Simulation summary

a-InGaZnO$_{4}$ at a low density of 5.53 g/cm³, In atom (neighbours O at 2.14, 2.16, 2.18, 2.22 and 2.31 Å; nearest metal Ga at 3.11 Å; 2.08 Å from the defect) at an O vacancy (charge +1; the missing O was bonded to 2 In and 1 Zn; nearest metals In at 2.1 Å, In at 2.1 Å, Zn at 2.7 Å, Zn at 3.6 Å and Zn at 3.7 Å) | HSE06 on r2SCAN geometries (remark: a learned potential made the glass; it may ionize in a larger cell; this form is never the stable one in HSE06) | net s spin on the atom (in its PAW sphere) 0.057 electrons | net p spin on the atom (in its PAW sphere) 0.033 electrons | net d spin on the atom (in its PAW sphere) 0.007 electrons